| compound | space group | functional | remark | energy relative to the Amm2 structure [meV/atom] |
|---|---|---|---|---|
| PbZrO3 | No. 62 | DFT (PBEsol) | - | -4.39 |
| Sr2ZrHfO6 | No. 99 | DFT (PBE) | doubtful: it includes the strain energy of another functional's geometry | -0.25 |
| BaCaZr2O6 | No. 123 | DFT (PBE) | - | 21.26 |
| K2TaNbO6 | No. 123 | LAK | doubtful: it includes the strain energy of another functional's geometry | 3.18 |
| rhombohedral double perovskite Ba2BiTaO6 | - | DFT (PBE) | doubtful: it includes the strain energy of another functional's geometry | -104.6 |
| MgZnO2 | P3m1 | MACE-MPA-0 (machine-learned potential) | - | -33.95 |
| rhombohedral BaTiO3 | R3m | WC | doubtful: it includes the strain energy of another functional's geometry | -0.01 |
| Pb2HfTiO6 | No. 160 | DFT (PBE) | doubtful: it includes the strain energy of another functional's geometry | -0.64 |
| SrTiO3 | No. 99 | DFT-LDA | doubtful: the cell may not be fully relaxed | 0.15 |
| NaLaZr2O6 | No. 225 | DFT (PBEsol) | doubtful: it includes the strain energy of another functional's geometry | 105.1 |
| Sr2HfTiO6 | No. 225 | PBEsol+U | doubtful: it includes the strain energy of another functional's geometry | -18.90 |
| KLaHf2O6 | No. 225 | DFT (PBE) | - | 93.54 |